Computed values

* O4 Rh1 V1 (C2/m): DFT (r2SCAN) theoretical density 5.90 g/cm3, cohesive energy of the solid 5.39 eV per atom, electronic density of states at the Fermi level N(E_F) 0.289 per eV per atom
* Cr5 Li3 Te8 (R-3m): DFT-PBE theoretical density 5.76 g/cm3, energy above the convex hull of competing phases 75 meV atom⁻¹, cohesive energy of the solid 3.16 eV per atom, electronic density of states at the Fermi level N(E_F) 0.26 per eV per atom
* LiAlO2 (Cccm): DFT (r2SCAN) theoretical density 3.51 g/cm3, energy above the convex hull of competing phases 25 meV atom⁻¹, cohesive energy of the solid 5.66 eV per atom [expt.: LiAlO2 (phase not stated): density 2.615 g/cm³]
* Al3 Er1 O6 (C2/c): DFT-PBE theoretical density 5.27 g/cm3, energy above the convex hull of competing phases 36 meV atom⁻¹